First-principles data

According to LAK on r²SCAN geometries, an O atom (bonded to 1 In, 1 Ga and 2 Zn at 1.85 to 2.43 Å) in a-InGaZnO (In:Ga:Zn = 3:1:2) (defect-free, quenched sample 3) (remark: such values missed their lab check; a learned potential made the glass) has a ¹⁷O C_Q of -3.64 MHz.
At the PBEsol on HSE06 geometries level, the N_i defect in monoclinic hafnium oxide [#14] (charge 0, spin 1/2, about C1 symmetry, nucleus: N with 1 O at 1.39 Å and 3 Hf at 2.19 to 2.77 Å, part of the defect and with the most spin) shows an isotropic hyperfine parameter A_iso of ¹⁴N of 16.2 MHz, a ¹⁴N anisotropic hyperfine constant b (A∥ = a + 2b) of 33.5 MHz, a ¹⁴N quadrupole coupling constant e²qQ/h of -5.68 MHz and an integrated spin magnetization in the atom's Voronoi volume of 0.635 electrons.
At the LDA level, anatase TiO2 with 1 Sc for Ti and 1 V for Ti in 16 formula units (lowest arrangement found, stress-free, space group P1, the ideal anatase cell's axes a ≤ b) (remark: not checked against measurements; includes local shifts around the defects) shows a mean polar off-centring of titanium along the a axis of 0.006 Å, a mean Ti polar displacement ⟨ub⟩ of 0.004 Å and a mean polar off-centring of titanium along the c axis of 0.001 Å.
According to LAK on r²SCAN geometries, an In atom (bonded to 4 O; 3.31 Å from the defect) at an O vacancy holding one H (charge +1; as H on metal; the missing O was bonded to 4 In; nearest metals In at 2.0 Å, In at 2.3 Å, In at 2.6 Å, In at 2.6 Å and In at 3.5 Å) in amorphous In-Ga-Zn oxide (In:Ga:Zn = 4:1:1) (remark: such values missed their lab check, which had only other elements; a learned potential made the glass) has a ¹¹⁵In NQCC (C_Q) of -153 MHz.
At the r²SCAN+rVV10 level, P on Se's site in free-standing monolayer 1T-ZrSe2 shows a favoured charge state q for EF in the middle of the gap of -1 e.
According to RPBE on rescaled r²SCAN geometries, interstitial P in W [Im-3m] (most stable site, P next to 6 W, P taken from PH3 with release of H2) (remark: not checked against measurements) has an energy of solution ΔE_sol (ZPE not included) of 5.59 eV and a solution energy including r2SCAN zero-point energy of 5.46 eV.
At the PBEsol level, magnesium- and tantalum-codoped wurtzite AlN, with 25% and 12.5% of cation sites occupied, respectively ((0001) film at +1% biaxial strain, one quasi-random Al30Mg12Ta6N48 cell, single domain) (remark: not checked against measurements) shows a piezoelectric constant e33 of 2.53 C m⁻², a piezoelectric constant e31 of -0.55 C m⁻², a piezoelectric constant e15 of -0.22 C m⁻² and a piezoelectric stress constant e31,f of a clamped thin film of -2.10 C m⁻².
At the rev-vdW-DF2 level, the reaction Al(iPr-amd)(C2H5)2* → Al(iPr-amd)(C2H5)* + C2H5* on Al/Ni-terminated NiAl(110) (iPr-amd: N,N'-diisopropylacetamidinate) shows an Al-C bond length in the transition state (breaking bond) of 2.58 Å, a rigid-slab imaginary frequency at the first-order saddle point, given as a positive number of 70 cm^-1, a Q_ads^TS (Bader, net) of -0.15 e and a ZPE(TS) − ZPE(reactant state) of 0.02 eV.
According to transition-state theory on r²SCAN+rVV10, the reaction F* + aniline → NHPh* + HF on amorphous Si3N4 functionalized with fluorine at 4.3 atoms/nm² and NH at 4.3 groups/nm² (1.16 nm² cell, gas at 10 Pa) (remark: this method missed its lab check on sticking probabilities; its edge-sharing tetrahedra may be unusually reactive; one patch of a glass that a learned potential made; the slab has a lower form; with estimated vibrations) has a log10 of the net rate per site in s⁻¹ at 150 °C, ignoring competing reactions of -10.5, a log10 of the net rate per site in s⁻¹ at 250 °C, ignoring competing reactions of -8.8, a log10 of the net rate per site in s⁻¹ at 350 °C, ignoring competing reactions of -7.6 and a log10 of the net rate per site in s⁻¹ at 450 °C, ignoring competing reactions of -6.7.
According to HSE06, calcium- and vanadium-codoped wurtzite AlN, with 8.33% and 4.17% of cation sites occupied, respectively (stress-free, one quasi-random Al42Ca4V2N48 cell, single domain) (remark: not checked against measurements) has a stiffness matrix element C11 of 346 GPa, a stiffness matrix element C12 of 135 GPa, a stiffness matrix element C13 of 117 GPa, a stiffness matrix element C33 of 306 GPa and a stiffness matrix element C44 of 105 GPa.
According to PBE0-D3(BJ)//ωB97X-D3(BJ), the exchange reaction Al(CH3)2Cl(g) + SiCl4(g) → Al(CH3)Cl2(g) + SiCl3CH3(g) (remark: not checked against measurements) has a H(products) − H(reactants) at 298 K of -87.0 kJ/mol.
At the rev-vdW-DF2 on r²SCAN+rVV10 geometries level, single cobalt adatom on suspended monolayer MoTe2 (1H polytype) without defects (remark: the same calculation in r2SCAN+rVV10 missed its lab check) shows a maximum binding energy over all sites, relative to the free atom (positive = bound) of 3.89 eV and a saddle-point energy for permeation relative to the free atom of -1.65 eV.
At the r²SCAN-D4//ωB97X-D3(BJ) level, the gas-phase dissociative ionization e⁻ + Ge(SiMe3)Cl3 → Ge(SiMe3)Cl2 + Cl⁺ + 2 e⁻ (remark: not checked against measurements) shows a reaction threshold energy from thermochemistry at 0 K of 16.87 eV.
At the r²SCAN-D4/SMD//B3LYP-D4 level, oxidative attack by peroxyacetic acid on the Si–H bond of SiH2F-H in aqueous medium (3 further explicit waters, etchant at 1 mol/L, multistep oxidation) (remark: this method missed its lab check) shows a free energy of activation ΔG_act (25 °C, max. rise from reactants or any prior minimum) of 40.6 kJ/mol and a log10 of the reaction rate per bond in 1/s from the Eyring equation at 25 °C with 1 M etchant of 5.7.
At the LAK + Landauer transport level, the CsCl-type RhAl(110) / Si-terminated fluorite NiSi2(111) junction (listed from the bottom up, strained by up to 1.4%, each crystal's close-packed rows turned from the last one's by 9°) (remark: the same calculation in r2SCAN missed its lab check on sharp joins of pure metals; an idealized interface) shows an area-specific resistance of 4.81 fΩ m², an average interface reflection coefficient for electrons coming from the RhAl below of 64.3 %, a ⟨R⟩ from the top NiSi2 side of 73.8 % and an areal Landauer conductance of 0.1436 ×10¹⁵ S/m².
At the r2SCAN level, an In atom (bonded to 5 O; 3.03 Å from the defect) at interstitial H (charge -1; as a hydroxyl; nearest metals Ga at 2.4 Å, In at 2.6 Å, Ga at 2.6 Å, In at 3.0 Å and Zn at 3.1 Å) in a-InGaZnO (In:Ga:Zn = 2:3:1) (remark: not checked against measurements; a learned potential made the glass; metals trap two of the electrons, and in HSE06 such forms are almost never as stable as charge +1; without the cell's charged background, about 0.2 eV higher per unit of positive charge; with the core hole its sign may differ) shows an initial-state ΔBE(In 1s) vs. the In mean in the defect-free film of -0.08 eV and an initial-state In 1s core-level binding energy shift relative to the same atom in the defect-free structure of -0.34 eV.
According to HSE06, one F atom replacing one O atom in amorphous In-Ga oxide (In:Ga atomic ratio 3:1) (at an O site originally bonded to Ga at 1.97 Å, In at 2.12 Å, In at 2.19 Å, In at 2.32 Å) (remark: a learned potential made the glass; not checked against measurements; one site in one model) has an O-vacancy filling reaction energy vs. ½F2 (q_empty = +2, q_filled = +1, EF at CBM, favorable below zero) of -3.86 eV.
According to r²SCAN + transition-state theory with a kT/h prefactor, an N dangling bond bonded to three Ga, close to the interface of SiO2 on polar GaN faces (0.8 Å into the GaN from interface 2, the N face, (000-1), of GaN against SiO2, total charge 0, reaction: N-H → bare N + H on a nearby anion) (remark: one path at one site in one model; not checked against measurements) has a log₁₀ of the forward reaction rate (s⁻¹) including zero-point energy at 125 °C of -2.7 and a log₁₀ of the forward reaction rate (s⁻¹) including zero-point energy at 400 °C of 3.9.
According to B2GP-PLYP-D3(BJ)//ωB97X-D3(BJ), the gas-phase dissociative ionization e⁻ + dioxane → C4H7O2 (SMILES [CH]1COCCO1) + H⁺ + 2 e⁻ (parent molecule: 1,4-dioxane) (remark: this method's mean absolute error is over its lab check's limit) has a reaction threshold energy from thermochemistry at 0 K of 17.59 eV.
According to ωB97M-V/SMD//B3LYP-D4 with no outer waters and a literature proton hydration energy, the aqueous-phase conversion of [Cu(C2H8N2)(H2O)]⁺ to [Cu(C2H8N2)(OH)] with release of H⁺ (ligand, in any protonation state: ethylenediamine) (remark: this method missed its lab check; the method's mean absolute error on like measurements is 4.1 log units) has an acid dissociation constant (pKa) at 25 °C of 10.6 and a ΔG°_rxn(25 °C) of 60.6 kJ/mol.
At the RPBE ΔSCF on r²SCAN+rVV10 geometries level, a C atom (in C6H7; bonded to 3 H and C) of reacted Pt(MeCp)Me3 (split into C2H6Pt (on Ru), C6H7 (on Ru) and CH3 (on Ru)) on clean (0001) surface of ruthenium (coverage 0.99 per nm²) (remark: not checked against measurements; other products may be lower) shows a core-level C 1s binding-energy shift (relative to C bonded to 3 H and C in gaseous Pt(MeCp)Me3, after adding the adsorbate-free surface's work function) of -1.44 eV.
According to detailed balance with unit sticking on optB88-vdW//rev-vdW-DF2, MoO2Br adsorbed on Si-terminated Mo3Si(110) (remark: the same calculation in rev-vdW-DF2 missed its lab check on binding energies) has a desorption rate constant at 200 °C, log10(k/s⁻¹) of -26.5, a desorption rate constant at 300 °C, log10(k/s⁻¹) of -18.6 and a desorption rate constant at 400 °C, log10(k/s⁻¹) of -13.1.
According to r²SCAN+rVV10, Pt(MeCp)Me3 adsorbed on bare TiN(100) (coverage 0.86 per nm², intact) (remark: partly dissociated, with a bond stretched by over 18%) has a shortest bond from adsorbate Pt to surface Ti of 2.40 Å, a largest Pt-C bond length change, adsorbed minus free molecule of 1.988 Å, a largest change in C–C bond distance upon adsorption of -0.061 Å and a largest C-H bond length change, adsorbed minus free molecule of 0.026 Å.
At the r²SCAN+rVV10 level, the etch step (*N)(*O)2Si(NH2) + HF(g) + H2O(g) → (*N)(*O)2SiF + H2O(g) + NH3(g) (HF replacing NH2, with H2O as the proton's relay) on amorphous Si2N2O with 1.7 NH2, 3.4 OH and 3.4 NH per nm² (at the Si that starts bonded to O at 1.63, O at 1.64, N at 1.71 and N at 1.72 Å, whose 1.71 Å bond breaks, 1.18 nm² cell) (remark: its edge-sharing tetrahedra may be unusually reactive; one patch of a glass that a learned potential made; one site of one small amorphous model; the surface is metastable, as it has a lower form) shows a d(Si–F) of the new bond in the product of 1.59 Å.
According to B2GP-PLYP-D3(BJ)//ωB97X-D3(BJ), the gas-phase DEA channel Ru(CO)4(thf) + e⁻ → Ru(CO)4⁻ + THF (thf: tetrahydrofuran) (remark: not checked against measurements) has a reaction threshold energy from thermochemistry at 0 K of -1.26 eV.
According to PBE0-D3(BJ)/SMD//B3LYP-D4, Ga–P bond cleavage in Ga(OH)2(H2O)-PH2 (a cluster model of GaP) by H3PO4 in aqueous solution (3 further explicit waters, etchant at 1 mol/L, a path on which the metal first binds the new group) (remark: this method missed its lab check; the change with temperature is unreliable; the metal has fewer neighbors than in many solids, so may react far more easily than its film; the metal may hold too few waters; ωB97M-V's barriers on metals are below measured ones) has a log10 of the reaction rate per bond in 1/s from the Eyring equation at 80 °C with 1 M etchant of 3.9 and a log10 of the reaction rate per bond in 1/s from the Eyring equation at 160 °C with 1 M etchant of 5.4.
According to r²SCAN ΔSCF, an O atom (of a hydroxyl; neighbours In at 2.08 Å (which has 5 O), In at 2.12 Å (5 O); H at 1.008 Å; 1.01 Å from the defect) at interstitial H (charge -1; as a hydroxyl; nearest metals In at 2.6 Å, In at 2.6 Å, In at 2.8 Å, In at 2.9 Å and In at 3.0 Å) in a-InGaZnO (In:Ga:Zn = 10:1:1) (remark: a learned potential made the glass; it may ionize in a larger cell; metals trap two of the electrons, and in HSE06 such forms are almost never as stable as charge +1; includes a lasting rearrangement of the glass; without the cell's charged background, about 0.2 eV higher per unit of positive charge) has an O 1s core-level binding energy shift relative to the O average in the defect-free film of 1.03 eV.
At the ωB97M-V/SMD//B3LYP-D4 with no outer waters level, the ligand substitution [Ni(H2O)6]²⁺ + C8H4O4²⁻ ⇄ [Ni(C8H4O4)(H2O)5]⁰ + H2O in aqueous medium (ligand, in any protonation state: phthalate) (remark: this method missed its lab check; the method's mean absolute error on like measurements is 8.1 log units) shows a log10 of the complex formation constant at 25 °C of 12.4 and a ΔG°_rxn(25 °C) of -70.9 kJ/mol.
At the scalar-relativistic LDA level, an isolated pair of neutral Sr and Tc atoms (lowest electronic state found, classical scattering by the repulsive part of the potential, by centre-of-mass energy) (remark: not checked against measurements) shows a diffusion cross-section Q⁽¹⁾ at E = 100 eV of 4.61 Å², a diffusion cross-section Q⁽¹⁾ at E = 300 eV of 3.01 Å², a diffusion cross-section Q⁽¹⁾ at E = 1000 eV of 1.68 Å² and a diffusion cross-section Q⁽¹⁾ at E = 3000 eV of 0.874 Å².
At the r²SCAN+rVV10 level, polar orthorhombic (Pca21) HfO2 with Bi on 12.5% of the cation sites and compensating vacancies on 3.12% of the O sites (stress-free, one quasi-random Hf28Bi4O62 cell, uniform polarization reversal through the tetragonal structure) shows a volume per cation at the transition state of 34.25 Å^3 and a computed E_gap (at the transition state) of 2.56 eV.
According to rev-vdW-DF2, a vacancy of In in free-standing monolayer InSe (remark: such values missed their lab check) has a trap level Et − Ev (−/+) of 0.49 eV, a trap depth Ec − Et (−/+) of 0.98 eV and a vacuum-referenced (+1/-1) charge transition level of -5.67 eV.
At the harmonic transition-state theory on rev-vdW-DF2 level, the reaction CH3C(O)O* + O* → CH2C(O)O* + OH* on Co(0001) (remark: this method missed its lab check on barriers) shows a log10 of the forward rate constant in s⁻¹ at 200 °C, per site at unit coverages of -1.8, a log10 of the forward rate constant in s⁻¹ at 300 °C, per site at unit coverages of 0.5, a log10 of the forward rate constant in s⁻¹ at 400 °C, per site at unit coverages of 2.1 and a log10 of the site-normalized backward rate constant in s⁻¹ at unit coverages, 300 °C of 7.8.